Calculated properties

[r2SCAN] ZrHfO4 in Cmmm, carbon replacing hafnium: number of unpaired electrons in the +4 charge state = 0.0, number of unpaired electrons in the +1 charge state = 1, number of unpaired electrons in the 0 charge state = 0.0, number of unpaired electrons in the -2 charge state = 0.0
[r2SCAN] tetragonal TiBaO3 in P4mm, interstitial nickel atom (remark: the perfect host is probably unstable at 0 K; a lower state may be missing): number of unpaired electrons in the +4 charge state = 2, number of unpaired electrons in the +3 charge state = 1, number of unpaired electrons in the +2 charge state = 0.0, number of unpaired electrons in the +1 charge state = 1, Ni site-projected magnetic moment inside the PAW augmentation sphere, defect charge +4 = 0.70 μB, Ni site-projected magnetic moment inside the PAW augmentation sphere, defect charge +3 = 0.61 μB